Calculated properties

Calculations on the reaction PH3 → PH2* + H* (with the H going to the surface's O, opening one of the surface's Si-O bonds) on amorphous SiO2 surface bearing 4.1 OH groups per nm² (supercell area 1.45 nm², p_gas = 10 Pa) with transition-state theory on ωB97M-V//r²SCAN+rVV10 (remark: r2SCAN+rVV10 missed its lab check on sticking probabilities; one patch of a glass that a learned potential made; the product can fall back, so it assumes a further step that takes 1 s; the slab has a lower form) yield a log10 of the net rate per site in s⁻¹, ignoring competing reactions (150 °C) of -23.8, a log10 of the net rate per site in s⁻¹, ignoring competing reactions (250 °C) of -19.4, a log10 of the net rate per site in s⁻¹, ignoring competing reactions (350 °C) of -17.9 and a log10 of the net rate per site in s⁻¹, ignoring competing reactions (450 °C) of -16.9. Calculations on the reaction O-H* + Ru(tmm)(CO)3 → O-Ru(CO)3(tmm·H)* (Ru(tmm)(CO)3 = tricarbonyl(trimethylenemethane)ruthenium) at a full inhibitor layer of ethanol (bound by EtOH + OH* → C2H5O* + H2O; 5.9 per nm²), less one molecule per cell, on amorphous HfO2 with 6.7 OH per nm² (1.19 nm² cell, gas at 10 Pa) with transition-state theory on ωB97M-V//r²SCAN+rVV10 (remark: not checked against measurements; from a constrained structure, not a true saddle; one patch of a glass that a learned potential made; the product can fall back, so it assumes a further step that takes 1 s; with estimated vibrations) yield a log10 of the net rate per site in s⁻¹, ignoring competing reactions (150 °C) of -29.4, a log10 of the net rate per site in s⁻¹, ignoring competing reactions (250 °C) of -26.6 and a log10 of the net rate per site in s⁻¹, ignoring competing reactions (350 °C) of -24.6. With transition-state theory on r²SCAN+rVV10, we obtain for the reaction [C2H3O2]* + MoO2Br2 → Br* + [C2H3O2]MoO2Br at a full inhibitor layer of acetic acid (bound by AcOH + NH2* → C2H3O2* + NH3; 4.3 per nm²) on amorphous Si3N4 with 4.3 NH2 and 4.3 NH per nm² (1.16 nm² cell, gas at 10 Pa) (remark: not checked against measurements; from a constrained structure, not a true saddle; its edge-sharing tetrahedra may be unusually reactive; one patch of a glass that a learned potential made; the separated products may be too high; the slab has a lower form; with estimated vibrations) a log10 of the net rate per site in s⁻¹, ignoring competing reactions (250 °C) of -14.5, a log10 of the net rate per site in s⁻¹, ignoring competing reactions (400 °C) of -11.4 and a log10 of the net rate per site in s⁻¹, ignoring competing reactions (550 °C) of -9.4. Calculations on the reaction C5H13O2Si* + H2 → C5H14O2Si + H* at a full inhibitor layer of trimethoxy(propyl)silane (bound by Si(nPr)(OMe)3 → SiC5H13O2* + CH3O*; 1.7 per nm²) on TiN(100) (clean surface) (supercell area 1.78 nm², p_gas = 10 Pa) with transition-state theory on rev-vdW-DF2//r²SCAN+rVV10 (remark: r2SCAN+rVV10 missed its lab check on layers' densities and losses; a higher saddle may lie on the way) yield a log10 of the net rate per site in s⁻¹, ignoring competing reactions (150 °C) of -14.4, a log10 of the net rate per site in s⁻¹, ignoring competing reactions (250 °C) of -10.9, a log10 of the net rate per site in s⁻¹, ignoring competing reactions (350 °C) of -8.4 and a log10 of the net rate per site in s⁻¹, ignoring competing reactions (450 °C) of -6.7. Calculations on the reaction MoCl5 → MoCl4* + Cl* at a full inhibitor layer of (dimethylamino)trimethylsilane (bound by SiMe3(NMe2) → SiC5H14N* + ½ H2; 2.0 per nm²), less one molecule per cell, on bare Mo(110) (1.54 nm² cell, gas at 10 Pa) with transition-state theory on optB88-vdW//r²SCAN+rVV10 (remark: not checked against measurements; an upper limit; with estimated vibrations) yield a log10 of the net rate per site in s⁻¹, ignoring competing reactions (250 °C) of 4.1, a log10 of the net rate per site in s⁻¹, ignoring competing reactions (400 °C) of 4.1 and a log10 of the net rate per site in s⁻¹, ignoring competing reactions (550 °C) of 4.0. Calculations on the reaction benzotriazole → C6H4N3* + H* (by N-H scission) on amorphous Al2O3 surface bearing 7.2 OH groups per nm² (supercell area 1.11 nm², p_gas = 10 Pa) with transition-state theory on optB88-vdW//r²SCAN+rVV10 (remark: r2SCAN+rVV10 missed its lab check on sticking probabilities; a higher saddle may lie on the way; includes a surface proton's move; one patch of a glass that a learned potential made; other bonds change too; the product can fall back, so it assumes a further step that takes 1 s; the slab has a lower form; with estimated vibrations) yield a log10 of the net rate per site in s⁻¹, ignoring competing reactions (150 °C) of -6.9, a log10 of the net rate per site in s⁻¹, ignoring competing reactions (250 °C) of -6.2, a log10 of the net rate per site in s⁻¹, ignoring competing reactions (350 °C) of -7.5 and a log10 of the net rate per site in s⁻¹, ignoring competing reactions (450 °C) of -8.5. With transition-state theory on optB88-vdW//r²SCAN+rVV10, we obtain for the reaction [C5H14NSi]* + Hf(OiPr)4 → OiPr* + [C5H14NSi]Hf(OiPr)3* (Hf(OiPr)4 = tetraisopropoxohafnium) at a full inhibitor layer of (dimethylamino)trimethylsilane (bound by SiMe3(NMe2) → SiC5H14N* + ½ H2; 1.9 per nm²) on Ru(0001) (clean surface) (supercell area 1.57 nm², p_gas = 10 Pa) (remark: not checked against measurements; an unconfirmed saddle; the product can fall back, so it assumes a further step that takes 1 s; with estimated vibrations) a log10 of the net rate per site in s⁻¹, ignoring competing reactions (150 °C) of -18.0, a log10 of the net rate per site in s⁻¹, ignoring competing reactions (250 °C) of -17.8 and a log10 of the net rate per site in s⁻¹, ignoring competing reactions (350 °C) of -17.6. With transition-state theory on optB88-vdW//r²SCAN+rVV10, we obtain for the reaction SiH(NMe2)3 → Si(NMe2)3* + H* (SiH(NMe2)3 = tris(dimethylamino)silane) at a full inhibitor layer of (dimethylamino)trimethylsilane (bound by SiMe3(NMe2) → SiC5H14N* + ½ H2; 2.0 per nm²) on W(110) (clean surface) (supercell area 1.48 nm², p_gas = 10 Pa) (remark: not checked against measurements; a product has no bond to the surface, and might desorb; from a constrained structure, not a true saddle; other bonds change too; with estimated vibrations) a log10 of the net rate per site in s⁻¹, ignoring competing reactions (150 °C) of -16.1, a log10 of the net rate per site in s⁻¹, ignoring competing reactions (250 °C) of -13.8 and a log10 of the net rate per site in s⁻¹, ignoring competing reactions (350 °C) of -12.2.